[rev-vdW-DF2] the reaction CH3CHCH* → CH3CCH* + H* on Ru(10-15): C-H distance in the transition state (breaking bond) = 1.54 Å, magnitude of the transition state's imaginary frequency (rigid slab) = 777 cm-1, net Bader charge on the adsorbate in the transition state = -0.66 e, zero-point correction to the forward barrier = -0.09 eV